ScY₇O₁₂ (C2/c); r2SCAN meta-GGA; hole mass (along b) 4.7 m_e; hole mass (at 10° from the normal to the ab plane) 4.8 m_e; hole mass (at 10° from a) 5.8 m_e
Na2Cd3(P2O7)2 (P-1); r2SCAN meta-GGA; hole mass (at 24° from a) 4.8 m_e; hole mass (at 18° from [10−1]) 6.0 m_e
Cs2SnAs2S6 (P-3m1); r²SCAN+rVV10; hole mass (in the ab plane) 0.61 m_e; hole mass (along c) 19 m_e
Tl3SbS4 (P-1); r²SCAN+rVV10; hole mass (at 23° from [101]) 0.59 m_e; hole mass (at 16° from [10−1]) 0.95 m_e; hole mass (at 6° from b) 3.8 m_e
GeIrS (P2₁/c); r2SCAN meta-GGA; hole mass (at 3° from the normal to the bc plane) 0.24 m_e; hole mass (along b) 0.73 m_e; hole mass (at 3° from c) 0.94 m_e
CeCdCl6 (C2/m); r²SCAN+rVV10; hole mass (along b) 1.6 m_e; hole mass (at 7° from [101]) 1.8 m_e; hole mass (at 7° from [10−1]) 5.7 m_e
Li4PdZrO6 (C2); r2SCAN meta-GGA; hole mass (at 4° from the normal to the ab plane) 2.5 m_e; hole mass (at 4° from a) 4.5 m_e; hole mass (along b) 7.3 m_e
BaMo₂O₁₄P₃ (Cc); r²SCAN+U; hole mass (at 7° from a) 1.3 m_e; hole mass (along b) 2.7 m_e; hole mass (at 7° from the normal to the ab plane) 6.7 m_e
Rb3Ac(BO3)2 (P-3m1); r2SCAN meta-GGA; hole mass (in the ab plane) 2.1 m_e
PdBaH₂Cl₈ (P1̄); r²SCAN+rVV10; hole mass (at 10° from a) 3.1 m_e; hole mass (at 4° from c) 12 m_e
BaPtF (R-3m); r2SCAN meta-GGA; hole mass (in the ab plane) 0.69 m_e
Tl2ReF6 (P-3m1); r2SCAN meta-GGA; hole mass (in the ab plane) 19 m_e
CmP₃O₉·3H₂O (P6̄); r2SCAN meta-GGA; hole mass (along c) 6.2 m_e
Ag2PtBr6 (R-3); r²SCAN+rVV10; hole mass (in the ab plane) 2.1 m_e; hole mass (along c) 5.3 m_e
Zr₂LaLiN₄ (Cmcm); r2SCAN meta-GGA; hole mass (along c) 0.48 m_e; hole mass (along a) 2.3 m_e; hole mass (along b) 5.4 m_e
CsNaLiAs (P21/m); r²SCAN+rVV10; hole mass (along b) 0.32 m_e; hole mass (along a) 2.6 m_e; hole mass (normal to the ab plane) 48 m_e
SnMnCu₂Te₃S (Cm); r²SCAN+rVV10; hole mass (at 13° from c) 0.30 m_e; hole mass (at 13° from the normal to the bc plane) 1.8 m_e; hole mass (along b) 2.0 m_e
MoMgLiCl₆ (P3̄1c); r²SCAN+U; hole mass (in the ab plane) 3.4 m_e; hole mass (along c) 2.3 m_e
Ca2NbN3 (C2/c); r2SCAN meta-GGA; hole mass (at 20° from c) 0.30 m_e; hole mass (along b) 1.3 m_e; hole mass (at 20° from the normal to the bc plane) 1.7 m_e
C₉H₁₂BNO₄ (P2₁); r²SCAN+rVV10; hole mass (along a) 1.5 m_e; hole mass (along b) 3.8 m_e
C₁₈H₁₈O₆Zn (C2); r²SCAN+rVV10; hole mass (along b) 1.4 m_e; hole mass (at 19° from the normal to the ab plane) 8.5 m_e; hole mass (at 19° from a) 34 m_e
VCsH₂Cl₈ (C2/m); r²SCAN+rVV10; hole mass (along b) 0.75 m_e; hole mass (along a) 6.3 m_e
TbCuSnS3 (P21/m); r2SCAN meta-GGA; hole mass (at 8° from c) 0.68 m_e; hole mass (at 8° from the normal to the bc plane) 1.0 m_e; hole mass (along b) 2.7 m_e
W₃TiRb₂O₁₂ (C2); r2SCAN meta-GGA; hole mass (at 11° from a) 1.8 m_e; hole mass (along b) 6.2 m_e; hole mass (at 11° from the normal to the ab plane) 7.2 m_e